Computed values

reaction Ru(C6H6)(chd)* + O* → Ru(cyclo[CCHCHCHCHCH])(chd)* + OH* on Ru(10-11), chd: 1,3-cyclohexadiene
functional: RPBE//rev-vdW-DF2
activation barrier from the separately adsorbed reactants: 1.46 eV

amorphous InGaO_x (In/Ga = 1/5), Ga atom (bonded to 5 O; 3.87 Å from the defect) at interstitial H (charge -1; as a hydroxyl; nearest metals Ga at 2.4 Å, Ga at 2.7 Å, In at 2.7 Å, Ga at 2.8 Å and In at 3.2 Å)
functional: HSE06 on r²SCAN geometries
remark: such values missed their lab check; a learned potential made the glass; it may ionize in a larger cell; metals trap two of the electrons, and in HSE06 such forms are almost never as stable as charge +1; the sign means little, as η is near 1
quadrupole coupling C_Q of ⁷¹Ga: 10.8 MHz

Hf atom occupying an Ti site in amorphous Ti42Si8N50, averaged over sites
functional: r²SCAN
remark: not checked against measurements; a learned potential made the glass
substitution energy (against bulk Hf and bulk Ti): 0.11 eV

amorphous InZnO_x (In/Zn = 2/1), O atom (bonded to 2 In and 2 Zn; 3.05 Å from the defect) at interstitial H (charge -1; as H on metal; nearest metals In at 1.9 Å, In at 1.9 Å, In at 2.5 Å, In at 3.1 Å and In at 3.4 Å)
functional: r²SCAN
remark: such values missed their lab check; a learned potential made the glass; the structure isn't a minimum in HSE06; usually not the lowest form at this charge; includes a lasting rearrangement of the glass; the sign means little, as η is near 1
quadrupole coupling C_Q of ¹⁷O: 1.49 MHz
field-gradient asymmetry η: 0.99

bare GaN(10-10), ordered monolayer of the thiol C12H23F3S (R-SH → RS* + H*, R = 12,12,12-trifluorododecyl, H* on a surface anion), 3.04 molecules per nm², 1 per cell
functional: optB88-vdW on rev-vdW-DF2 geometries
remark: this kind of calculation missed its lab check; such changes were mostly too negative
change in work function on coating (the step in the vacuum level, with no band bending): 0.65 eV

monoclinic ZrO2, selenium atom occupying an oxygen lattice site (Se_O), O site (3 × Zr, 2.05–2.16 Å), q = +2
functional: r²SCAN
Bader charge of O (one atom 2.3 Å from the defect's centre): -1.19 e
Bader charge of Zr (one atom 2.3 Å from the defect's centre): 2.52 e
Bader charge of O (one atom 2.4 Å from the defect's centre): -1.25 e
Bader charge of Zr (one atom 2.4 Å from the defect's centre): 2.56 e
Bader charge of Zr (one atom 2.6 Å from the defect's centre): 2.62 e
Bader charge of O (one atom 2.7 Å from the defect's centre, the lower in value of 2 sorts there): -1.37 e

orthorhombic antipolar ZrO2 (space group No. 61, Pbca) containing strontium on 6.25% of its cation sites and charge-balancing oxygen vacancies on 3.12% of its O sites, polar-phase (001) in-plane lattice, ε∥ = 0%, this phase in its lowest-energy epitaxial orientation, single quasirandom Zr30Sr2O62 supercell
functional: GGA-PBEsol
remark: not checked against measurements
energy relative to the polar Pca21 film: -21.3 meV per formula unit

AlSb, bromine atom occupying an antimony lattice site (Br_Sb)
functional: r²SCAN+rVV10 with HSE06 band edges
zero phonon line (electron capture at charge +1): 0.90 eV
relaxation energy (electron capture at charge +1): 0.52 eV
mean phonon energy (electron capture at charge +1): 8 meV
lower bound on the Huang Rhys factor (electron capture at charge +1): 62.3
classical barrier to nonradiative capture (electron capture at charge +1): 0.07 eV

reaction RuH2(PF3)4(g) + AlH3(N(CH3)3)(g) → RuAl(s) + N(CH3)3(g) + 4 PF3(g) + 5/2 H2(g)
functional: r²SCAN+rVV10//rev-vdW-DF2
remark: this method missed its lab check, putting depositions too far uphill
electronic reaction energy: 1.82 eV
reaction free energy with each gas at 1 bar (200 °C): -2.26 eV
reaction free energy with each gas at 1 bar (300 °C): -3.03 eV
reaction free energy with each gas at 1 bar (400 °C): -3.80 eV

monoclinic HfO2(001)/amorphous SiO2 stack, O atom (bonded to 1 Si at 1.59 Å and 1 Hf at 1.98 Å with an angle of 144°; 4.5 Å from the defect's centre; 1.3 Å into the amorphous SiO2 from the interface) at an O vacancy (charge 0; 0.6 Å into the amorphous SiO2 from the interface) in a stack
functional: HSE06 ΔSCF
remark: atoms' shifts narrowly missed their lab check; one small model of the interface
core-level O 1s binding-energy shift (relative to the same atom without the defect): -0.06 eV

uncoated wurtzite-phase ZnO (10-10), ordered monolayer of the carboxylic acid C7H5F9O2 (R-COOH → RCOO* + H*, R = 1H,1H,2H,2H-perfluorohexyl, H* on a surface anion), surface density 2.39 molecules per nm², 2 in each cell
functional: rev-vdW-DF2
remark: this kind of calculation missed its lab check; such changes were mostly too negative
change in work function on coating (the step in the vacuum level, with no band bending): 0.33 eV

cubic La2O3 [Ia-3], boron atom occupying an oxygen lattice site (B_O)
functional: DD-RSH-CAM
distance from the B atom to its nearest neighbour, O (charge +1): 1.38 Å
displacement of the B atom from the lattice site (charge +1): 2.51 Å
distance from the B atom to its nearest neighbour, O (charge -1): 1.55 Å
displacement of the B atom from the lattice site (charge -1): 1.93 Å
distance from the B atom to its nearest neighbour, La (charge -2): 2.45 Å
displacement of the B atom from the lattice site (charge -2): 0.46 Å

unpassivated monoclinic WO3(001) surface, reaction H2S → SH* + H* (dissociative adsorption), surface supercell of 1.08 nm²
functional: transition-state theory on RPBE//r²SCAN+rVV10
remark: r2SCAN+rVV10 missed its lab check on barriers
log10 of the rate of crossing the barrier in s⁻¹ (from the gas at 1 Torr, per free site, 100 °C): -12.5
log10 of the rate of crossing the barrier in s⁻¹ (from the gas at 1 Torr, per free site, 200 °C): -9.6
log10 of the rate of crossing the barrier in s⁻¹ (from the gas at 1 Torr, per free site, 300 °C): -7.7
log10 of the rate of crossing the barrier in s⁻¹ (from the gas at 1 Torr, per free site, 400 °C): -6.3

hydroxylated (001) face of anatase-phase TiO2 bearing 4.7 terminal OH groups per square nanometer, surface O atom (bonded to 2 Ti, and to Hf of the adsorbate; 1.0 Å below the adsorbate-free surface's top heavy atom; one of 2 alike) beside intact adsorbed Hf(NMe2)4, 0.78 nm⁻² coverage
functional: PBEsol ΔSCF on r²SCAN+rVV10 geometries
remark: its lab check passed, but had no case like this; the real surface's full reconstruction is left out; at best metastable, as a reacted form is lower
core-level O 1s binding energy (from the vacuum level of the adsorbate-free surface, calibrated to one measured line): 535.72 eV
core-level O 1s binding-energy shift (relative to the substrate's own line): 0.04 eV

gaseous TiCl3(dmp)⁻, doublet, anion of: trichloro(3-dimethylaminopropyl)titanium
functional: ωB97X-D3(BJ)
C-Ti-N angle: 77 degrees
smallest Cl-Ti-Cl angle: 99 degrees
largest Cl-Ti-Cl angle: 113 degrees
smallest Cl-Ti-N angle: 85 degrees
largest Cl-Ti-N angle: 164 degrees

Si, selenium–nickel complex (Se_Si–Ni_i), most stable configuration of each charge state
functional: HSE06
remark: it may have changed its form
transition level above the valence band top at -2% biaxial strain in the (001) plane in the most favourable orientation (+1/0): 0.540 eV

4H-SiC [P63mc], chlorine–magnesium complex (Cl_C–Mg_Si), 4H polytype, charge 0, spin 1/2, on the hexagonal site of C and the quasi-cubic site of Si, about C1 symmetry, nucleus: C with 4 Si at 1.83 to 1.90 Å, 1.83 Å from the atom with the most spin, the higher in isotropic coupling's size of 2 such
functional: HSE06
isotropic ¹³C hyperfine coupling a: 28.0 MHz
axial ¹³C hyperfine coupling b (A∥ = a + 2b): 2.21 MHz
net spin on the atom (in its Voronoi cell): 0.032 electrons
net s spin on the atom (in its PAW sphere): 0.004 electrons
net p spin on the atom (in its PAW sphere): 0.005 electrons

Ge, vacancy–hydrogen complex (Vac_Ge–H_i), at the experimental lattice constants, -2 charge state, spin-1/2, near-Cs symmetry
functional: HSE06
remark: probably depends on the cell's size; sensitive to the k-mesh
net spin on all the Ge atoms: 0.97 electrons
net spin on all the H atoms: 0.03 electrons

thermal Ir ALD process (precursor: 1-ethylcyclopentadienyl-1,3-cyclohexadieneiridium(I), reactant: H2O, substrate: Ir(211)), doses: 10 Pa for 2 s then 100 Pa for 10 s, with 5 s purges, chd: 1,3-cyclohexadiene
functional: a mean-field microkinetic model on RPBE//rev-vdW-DF2 (worse than guessing on published processes)
remark: this model missed its lab check; every site acts as a step edge in the model; the precursor already loosens a ligand as it lands; the model has no sink for the precursor's carbon, so any that stays limits growth; unlimited, CVD-like growth from an endless supply of gas, with solid C favoured; not yet steady
net Ir growth per cycle (300 °C): 18 atoms/nm²

Si-terminated Mo3Si(110) with 11.8 Si per nm² preadsorbed plus adsorbed atomic I, A = 1.35 nm²
functional: RPBE//rev-vdW-DF2
remark: the same calculation in rev-vdW-DF2 missed its lab check on clean surfaces; the surface itself rearranges
adsorption energy (negative if bound): -2.15 eV
change in adsorption energy from the clean surface (positive if weaker): -0.13 eV

AlN, cobalt interstitial (Co_i), charge state +1, 2 unpaired electrons, free-carrier scattering neglected, defect concentration 1 × 10²⁰ cm⁻³
functional: PBEsol (partly with r²SCAN force constants) + T-matrix and Boltzmann transport
remark: the same calculation in r2SCAN missed its lab check on dopants that give free carriers; the defect's scattering is probably a little low; leaves out scattering by the defect's spin or reorientation
lattice thermal conductivity at 300 K (perpendicular to c): 141 W/(m K)
lattice thermal conductivity at 300 K (along c): 133 W/(m K)

O vacancy in the interfacial region of orthorhombic HfO2(100) on amorphous Al2O3, depth 2.8 Å in o-HfO2 (from interface 2), 4-fold Hf-coordinated site
functional: HSE06
remark: one site in one model; a metastable level; a nearby site is lower; a lower state of another sort isn't counted; this method missed its lab check; includes rebonding
vertical level above valence band of orthorhombic HfO2 (charge +2 to +1): 5.21 eV
relaxation energy after the vertical transition (charge +2 to +1): 1.42 eV
vertical level above valence band of orthorhombic HfO2 (charge +1 to +2): 2.18 eV
relaxation energy after the vertical transition (charge +1 to +2): 1.61 eV
mass-weighted displacement ΔQ between the charge states (+2/+1): 5.9 amu^½ Å

low-density non-crystalline InGaZnO4 (mass density 5.24 g/cm³), O atom (of those within 4 Å) whose 1s level changes most at an O vacancy holding one H (charge -1; with two electrons trapped on metals)
functional: LAK on r²SCAN geometries
remark: such values missed their lab check; a learned potential made the glass; some sites may ionize in a larger cell; some sites include a lasting rearrangement of the glass; most sites are probably less stable than at charge +1
size of the quadrupole coupling C_Q of ¹⁷O (mean over 30 sites): 3.55 MHz
size of the quadrupole coupling C_Q of ¹⁷O (lowest of 30 sites): 1.43 MHz
size of the quadrupole coupling C_Q of ¹⁷O (highest of 30 sites): 5.63 MHz
scatter (1σ) of the size of the quadrupole coupling C_Q of ¹⁷O (over 30 sites): 1.16 MHz
size of the quadrupole coupling C_Q of ¹⁷O (mean over the 3 sites where it's bonded to 1 Ga and 2 Zn): 4.38 MHz

rock-salt PbSe, silver atom occupying a lead lattice site (Ag_Pb)
functional: r²SCAN+rVV10 with HSE06 band edges
remark: this method missed its lab check
highest stable charge: 0.00 e
lowest stable charge: -1 e